HSE06 gives Cl on C's site next to N on C's site in 4H-SiC (P63mc) (4H polytype, charge -1, spin 1/2, on the hexagonal site of C and the hexagonal site of C, about C1 symmetry, nucleus: Si with 3 C at 1.83 to 1.84 Å and 1 Cl at 2.43 Å, with the most spin) (remark: the isotropic part lacks core polarization) an isotropic hyperfine constant a(²⁹Si) of -97.3 MHz and an anisotropic ²⁹Si hyperfine constant b (A∥ = a + 2b) of -40.6 MHz.